First-principles data

Calculations on the (20-21) symmetric tilt boundary of hcp ruthenium with tilt axis [1-210] (pulled along its normal at 0 K with the lateral lattice held, 44-site bicrystal 2.7 Å across at its narrowest with boundaries 13 Å apart, 450 eV cutoff) with DFT-r2SCAN yield a mean lateral stress at the highest normal stress, tension positive of 16.2 GPa and a shear stress on the boundary plane at the highest normal stress of 0.6 GPa.

Calculations on fcc Au with K in place of Au at its Σ7 (321)[-111] symmetric tilt grain boundary (one K atom per 0.32 nm² of boundary, pulled along its normal at 0 K with the lateral lattice held, 44-site bicrystal 5.1 Å across at its narrowest with boundaries 12 Å apart) with DFT-r2SCAN (remark: a rearranged structure's, as it gave way in part first, so it may depend much on the loading steps) yield a mean lateral stress at the highest normal stress, tension positive of 5.4 GPa and a shear stress on the boundary plane at the highest normal stress of 0.0 GPa.